Simulation summary

At the B2GP-PLYP-D3(BJ)//ωB97X-D3(BJ) level, neutral loss of NH2 on electron ionization of gaseous Bi(NH2)2 (products: Bi(NH2)⁺ + NH2 + 2 e⁻) (remark: not checked against measurements) shows a thermodynamic threshold (T = 0 K) of 9.21 eV.